Crystal  Space group  System  Functional  Remark  Result
orthorhombic Ti<sub>3</sub>Rh<sub>5</sub>  No. 55  r2SCAN-relaxed structure, c < a < b  r2SCAN + Boltzmann transport with a constant relaxation time  this method missed its lab check on Hall coefficients for a constant mean free path  ordinary Hall effect (OHE) coefficient in a weak a-axis magnetic field at 295 K (negative for electrons) 4.83 ×10⁻¹⁰ m³/C; low-field Hall coefficient R<sub>0</sub> for H ∥ b at T = 295 K 2.59 ×10⁻¹⁰ m³/C; low-field ordinary Hall coefficient R<sub>H</sub> at 295 K for B ∥ c 6.41 ×10⁻¹⁰ m³/C; ordinary Hall coefficient R<sub>0</sub> in the weak-field limit at 295 K, averaged over directions (negative for electron-like carriers) 4.61 ×10⁻¹⁰ m³/C
hexagonal Zr<sub>5</sub>InPb<sub>3</sub>  No. 193  r2SCAN-optimized geometry  r2SCAN + Boltzmann transport with a constant relaxation time  this method missed its lab check on Hall coefficients for a constant mean free path; so anisotropic that a polycrystal's value can lie far from the mean  ordinary Hall effect (OHE) coefficient in a weak a-axis magnetic field at 295 K (negative for electrons) -2.27 ×10⁻¹⁰ m³/C; low-field ordinary Hall coefficient R<sub>H</sub> at 295 K for B ∥ c -0.660 ×10⁻¹⁰ m³/C; ordinary Hall coefficient R<sub>0</sub> in the weak-field limit at 295 K, averaged over directions (negative for electron-like carriers) -1.74 ×10⁻¹⁰ m³/C
orthorhombic TaNiP  No. 62  crystal structure from r2SCAN, cell edges b, a, c in order of increasing length  LAK + Boltzmann transport with a constant relaxation time  the same calculation in r2SCAN missed its lab check on Hall coefficients for a constant mean free path  ordinary Hall effect (OHE) coefficient in a weak a-axis magnetic field at 295 K (negative for electrons) 6.32 ×10⁻¹⁰ m³/C; low-field Hall coefficient R<sub>0</sub> for H ∥ b at T = 295 K 31.7 ×10⁻¹⁰ m³/C; low-field ordinary Hall coefficient R<sub>H</sub> at 295 K for B ∥ c -14.1 ×10⁻¹⁰ m³/C; ordinary Hall coefficient R<sub>0</sub> in the weak-field limit at 295 K, averaged over directions (negative for electron-like carriers) 7.97 ×10⁻¹⁰ m³/C
rock salt zirconium(III) nitride  No. 225  -  RPBE + Boltzmann transport with electron-phonon scattering  the same calculation in r2SCAN missed its lab check on Hall coefficients for a constant mean free path; the phonons aren't converged  ordinary low-field Hall coefficient R<sub>H</sub> at 295 K (negative for electrons) -1.40 ×10⁻¹⁰ m³/C; 295 K carrier Hall mobility (phonon scattering only) 10 cm2/V·s